DFT results

| Compound | Symmetry | Case | Method | Remark | Result |
|---|---|---|---|---|---|
| a-In–Ga–Zn–O with cation ratio In:Ga:Zn = 1:1:2 | - | O atom (bonded to 2 In and 2 Zn at 2.00 to 2.40 Å), undefected host, quenched structure no. 2 | LAK on r2SCAN geometries | such values missed their lab check; a learned potential made the glass | ¹⁷O quadrupolar coupling constant C_Q -1.94 MHz |
| a-In–Ga–Zn–O with cation ratio In:Ga:Zn = 5:1:3 | - | In atom (bonded to 7 O; to 6 O without the defect; 2.54 Å from the defect) at interstitial H (charge -1; as H on metal; nearest metals In at 1.9 Å, In at 1.9 Å, In at 2.5 Å, In at 2.8 Å and Zn at 3.3 Å) | r2SCAN | such values missed their lab check, which had only other elements; a learned potential made the glass; usually not the lowest form at this charge; the sign means little, as η is near 1 | ¹¹⁵In nuclear quadrupole coupling constant (C_Q) 276 MHz; ηQ 0.96 |
| dissociation of adsorbed CoH(PF3)4 into Co(PF3)4* and H* on Si-terminated CoSi2(111) | - | - | harmonic transition-state theory on RPBE//rev-vdW-DF2 | - | log10 of the reactive uptake coefficient per gas-surface collision at T = 300 °C -17.8 |
| reaction of HF2⁻ with GeH(GeH3)2-H (a germanium cluster model) in water that breaks the Ge–H bond | - | extra explicit H2O: 3, etchant: 1 mol/L, pathway: direct, no adduct | DLPNO-CCSD(T)/CBS//B3LYP-D4 plus ωB97M-V/SMD solvation | this method missed its lab check | ΔG of the reactant complex vs. separated reactants (25 °C) 30.7 kJ/mol; free energy barrier measured from the isolated reactants at 25 °C for forming Ge–F and breaking Ge–H with H transfer 154.1 kJ/mol; product-complex free energy at 25 °C, referenced to the free reactants 34.4 kJ/mol |
| gas-phase dissociation SiMe(OH)3 → Si(OH)3 + CH3 | - | - | r2SCAN-D4//ωB97X-D3(BJ) | not checked against measurements | energy required to break the bond at T = 0 K 3.80 eV |
| β polymorph of Ga2O3 (C2/m) with 9.5×10²⁰ hydrogen atoms per cm³ in place of 1.67% of its oxygen atoms | - | periodic array of neutral dopants, site beside 3 Ga (1 of them tetrahedral), at the undoped r2SCAN lattice, site symmetry m | r2SCAN | the same calculation in HSE06 missed its lab check; another form is close in energy, and other methods may prefer it | optical effective mass change with SOC relative to the value without SOC (undoped host, rigid bands, equal electron count) 0.0 % |
| a-Ga-Zn-O (cation ratio Ga:Zn = 1:5) | - | O atom (bonded to 1 Ga and 2 Zn; to 1 Ga and 3 Zn without the defect; 3.82 Å from the defect) at interstitial H (charge +1; as a hydroxyl; nearest metals Zn at 2.3 Å, Zn at 2.4 Å, Zn at 2.5 Å, Zn at 2.7 Å and Zn at 2.7 Å) | r2SCAN | not checked against measurements; a learned potential made the glass; includes a lasting rearrangement of the glass; without the cell's charged background, about 0.2 eV higher per unit of positive charge; with the core hole its sign may differ | O 1s binding energy shift in the initial-state approximation, relative to the O mean in the pristine film -0.15 eV; initial-state O 1s core-level binding energy shift relative to the same atom in the defect-free structure -0.17 eV |
| the gas-phase ion-pair formation e⁻ + RhCp(PH3) → Rh(PH3)⁺ + Cp⁻ + e⁻ | - | - | r2SCAN-D4//ωB97X-D3(BJ) | not checked against measurements; a ground state's spin is unsure | thermochemical threshold at 0 K 8.23 eV |
| gas-phase dissociation AlCl(OMe) → Al(OMe) + Cl | - | - | PBE0-D3(BJ)//ωB97X-D3(BJ) | not checked against measurements | energy required to break the bond at T = 0 K 3.06 eV |
| P6₃mc phase of GaN with 1.39% of its gallium atoms replaced by magnesium (6.1×10²⁰ cm⁻³) | - | non-SOC calculation, ordered array of neutral impurities, host at its undoped r2SCAN lattice constants | LAK on r2SCAN geometries | not checked against measurements | EV − EF 0.087 eV; conduction band minimum relative to the Fermi level 2.791 eV |
| wurtzite-structure AlN containing 4.17 at.% beryllium and 4.17 at.% hafnium relative to total cations | - | stress-free, Al44Be2Hf2N48 SQS supercell, one configuration | HSE06 | the same calculation in r2SCAN+rVV10 missed its lab check | in-plane optical dielectric constant (perpendicular to c) 4.26; extraordinary component of the high-frequency dielectric tensor, E ∥ c 4.46 |
| tetragonal (P4mm) PbTiO3(001) sandwiched between short-circuited Pt(001) electrodes | - | 17 cation planes thick, ending in TiO2, fcc Pt strained to fit the film, abrupt single-domain model, with Sn in place of all the outermost cations at its top interface | PBEsol with a finer k-mesh on r2SCAN+rVV10 geometries | not checked against measurements | up-polarity energy with respect to down polarity -1.94 J m⁻² |
| MoOI4_ads → MoOI3_ads + I_ads on silicon-terminated tetragonal MoSi2(112) | - | - | harmonic transition-state theory on optB88-vdW//rev-vdW-DF2 | the same calculation in rev-vdW-DF2 missed its lab check on barriers; the surface itself rearranges | log₁₀ of the forward rate constant kf (s⁻¹) at 200 °C 10.6; log₁₀ of the forward rate constant kf (s⁻¹) at 300 °C 10.9; log₁₀ of the forward rate constant kf (s⁻¹) at 400 °C 11.1 |
| gas-phase reaction PH2(nPr) → PH3 + propene | - | - | transition-state theory on CCSD(T)//PBE0-D3(BJ) | not checked against measurements | log10[k∞(200 °C)/s⁻¹] -18.5; log10[k∞(300 °C)/s⁻¹] -12.9; log10[k∞(400 °C)/s⁻¹] -8.9 |
| gas-phase reaction Cu(NMe2) → CuH + MeN=CH2 | - | - | CCSD(T)//PBE0-D3(BJ) | not checked against measurements | enthalpy of activation, ΔH‡, at T = 298 K for one step 132.3 kJ/mol |
| In7SrK2 | Cmcm | crystal structure from r²SCAN, cell edges a, b, c in order of increasing length | PBEsol + Boltzmann transport with a constant relaxation time | the same calculation in r2SCAN missed its lab check on Hall coefficients for a constant mean free path | initial slope dρ_H/dB of the ordinary Hall resistivity for B ∥ a at 295 K (negative if electron-like) -5.96 ×10⁻¹⁰ m³/C; ordinary low-field Hall coefficient RH for B ∥ b at 295 K (negative for electrons) 13.7 ×10⁻¹⁰ m³/C; normal Hall coefficient at 295 K in a weak magnetic field parallel to c (negative for n-type conduction) 10.2 ×10⁻¹⁰ m³/C; ordinary ⟨RH⟩ (295 K, B → 0, orientation average) 5.98 ×10⁻¹⁰ m³/C |
| Si2Cl6 on rutile-phase SnO2(110) bearing 4.7 singly coordinated OH and 4.7 bridging OH per nm² | - | adsorbed without dissociation, 0.78/nm² | r2SCAN+rVV10 | at best metastable, as a reacted form is lower in r2SCAN+rVV10 | q_ads (Bader, net) 0.01 e; adsorption-induced change in vacuum level, ΔE_vac 0.11 eV |
| 2H-aluminum nitride | - | B_i, +3 charge state, 1 × 10²⁰ defects per cm³, excluding phonon scattering by free carriers | HSE06 (partly with r2SCAN force constants) + T-matrix and Boltzmann transport | the same calculation in r2SCAN missed its lab check on dopants that give free carriers; the defect's scattering is probably a little low; from a small supercell, whose images affect the defect strongly | average rate of phonon scattering by defects at 2 THz 0.77 ns⁻¹; average rate of phonon scattering by defects at 3 THz 5.4 ns⁻¹; average rate of phonon scattering by defects at 4 THz 32 ns⁻¹; average rate of phonon scattering by defects at 6 THz 180 ns⁻¹; average rate of phonon scattering by defects at 8 THz 190 ns⁻¹; average rate of phonon scattering by defects at 12 THz 210 ns⁻¹ |
| chlorine-passivated Si(100)-2×1 surface with one chlorine atom on each dimer atom | - | etch step (*O)(*Si)(*SiCl)SiCl + Cl2(g) → (*O)(*Si)SiCl2 + *SiCl2 (Cl2 breaking the Si-Si dimer bond; O inserted in one of its back bonds), 1.18 nm² surface cell | r2SCAN+rVV10 | this method missed its lab check on barriers; a lower path may exist; the molecule's second half may instead land elsewhere or escape | activation energy of the reverse reaction 2.74 eV |
| tetragonal zirconia | - | Cr_i | HSE06 | a lower state may be missing; this method missed its lab check on levels | emission bandwidth at room temperature for hole capture by a center of charge +2 0.66 eV |
| nickel at the (11-22)[1-100] symmetric tilt grain boundary in hcp ruthenium | - | solute swapped for a Ru atom 1.2 Å from the plane of the boundary, one per 0.95 nm² of boundary area | r2SCAN | this method missed its lab check | segregation energy from substitutional solution in bulk ruthenium (negative when the solute is bound) -0.17 eV |
| a free-standing (100) film of 8 cation layers cut from rock salt (Fm-3m) MgO | - | 2×2 cell, with 5 H2O taken up on each face per 35 Å² cell | one-shot HSE06 on r2SCAN+rVV10 orbitals and geometries | not checked against measurements; some molecules are loosely bound and turn easily; sensitive to the arrangement of H | ionization energy shift with respect to the bare film (referenced to the bulk band edge, average of both faces) -0.89 eV |
| clean (110) surface of molybdenum | - | C atom (in C2H5S; bonded to 3 H and C) of the adsorbed product of the step EtSH → SEt* + H* (EtSH dissociates at a bond to H), adsorbate coverage of 0.89 per nm² | r2SCAN on r2SCAN+rVV10 geometries | the product may have lower forms | Q_Bader of C (ground state) 0.02 e; q_Bader(C) with the core hole (hole charge included) -1.12 e; screening electrons gained by the adsorbate with the core hole (Bader count, which overstates charge transfer) 0.48 |
| B19 CdMg | - | relaxed using the r2SCAN functional, b the shortest axis and c the longest | r2SCAN + spin-orbit coupling | - | average Fermi velocity 12.1 ×10⁵ m/s |
| gallium-doped Hf0.5Zr0.5O2, monoclinic P21/c polymorph, 18.8% cation-site substitution, 4.69% of O sites vacant as compensation | - | stress-free, Hf13Zr13Ga6O61 SQS supercell, one configuration | PBEsol | the cell is held, and may deform if free | mean static relative permittivity at constant strain 18.5; lowest eigenvalue of the clamped static dielectric tensor 16.8; intermediate principal static dielectric constant at constant strain 18.9; largest principal static relative permittivity ε^S 19.8 |
| polar o-HfO2 with 6.25% of the cations replaced by Al and 1.56% of the O sites left vacant as compensation | - | (001) thin film, in-plane biaxial strain 0%, one Hf30Al2O63 quasirandom supercell, homogeneous ferroelectric switching with the path passing through the tetragonal polymorph | r2SCAN+rVV10 | the tetragonal structure is distorted | volume per cation site (TS) 33.00 Å^3; computed bandgap (at the transition state) 4.32 eV |
| gas-phase protolysis Rh(acac)(cod) + HI → Rh(cod)I + Hacac | - | Hacac: acetylacetone (enol), acac: acetylacetonate, cod: 1,5-cyclooctadiene | PBE0-D3(BJ)//ωB97X-D3(BJ) | the same calculation in ωB97M-V missed its lab check on transition metals' reaction enthalpies | ΔH of reaction at 298 K 10.2 kJ/mol |
| bare, unpassivated (-111) surface of the monoclinic polymorph of HfO2 | - | Cl atom (bonded to Si, and to Hf of the surface; one of 2 alike) of intact adsorbed SiCl4, adsorbate coverage of 0.76 per nm² | r2SCAN on r2SCAN+rVV10 geometries | at best metastable, as a reacted form is lower | Q_Bader of Cl (ground state) -0.73 e; q_Bader(Cl) with the core hole (hole charge included) -0.02 e; screening electrons gained by the adsorbate with the core hole (Bader count, which overstates charge transfer) 0.17; peak-to-peak variation of the initial-state chlorine 2p3/2 shift among like atoms 0.18 eV |
| bare TiN(100) versus amorphous SiO2 with 4.1 OH per nm² | - | initial uptake of HfCl4 after the inhibitor ethanol (100 Pa; a full layer wherever it stays), precursor at 10 Pa | transition-state theory on r2SCAN+rVV10 (no better than guessing on published processes) | this method missed its lab check on sticking probabilities; first steps on ideal surfaces, not a film's selectivity; one patch of a glass that a learned potential made; the slab has a lower form; this approach missed its lab check on selectivity; uptake on TiN(100) is rough | base-10 logarithm of the TiN(100)-to-SiO2 uptake rate ratio at 150 °C -12.1; base-10 logarithm of the TiN(100)-to-SiO2 uptake rate ratio at 250 °C -10.6; base-10 logarithm of the TiN(100)-to-SiO2 uptake rate ratio at 350 °C -9.7 |
| beta-silicon nitride | P63/m | N_i, defect charge -1, C1 point symmetry | HSE06 at r2SCAN's lattice | the structure may be metastable in r2SCAN; the defect has a further local mode, which wasn't calculated | nitrogen–nitrogen bond distance in the defect centre 1.509 Å |
| gas-phase reaction Ti(NMe2)4(NCMe) → Ti(NMe2)4 + MeCN | - | NCMe: acetonitrile | PBE0-D3(BJ) | not checked against measurements; a ligand is only loosely held | bond dissociation enthalpy at 298 K 20.4 kJ/mol; entropy of reaction, ΔS_rxn (T = 298 K, P = 1 bar) 141 J/(mol K) |
| F-atom loss on electron ionization of gaseous AsO2F (products: AsO2⁺ + F + 2 e⁻) | - | - | B2GP-PLYP-D3(BJ)//ωB97X-D3(BJ) | not checked against measurements | thermochemical threshold at 0 K 14.53 eV |